First-principles data

## HfZrO4 (P-1), Si on O's site, an ordered alloy, on the 2i site with 1 Hf + 2 Zr + 1 O neighbours at a mean 2.20 Å
r2SCAN with HSE06 band edges results
remark: the host's gap may be too narrow
transition level above valence band (+2/0): 4.19 eV
transition level below conduction band (+2/0): 1.19 eV
transition level above valence band (0/-2): 4.56 eV
transition level below conduction band (0/-2): 0.82 eV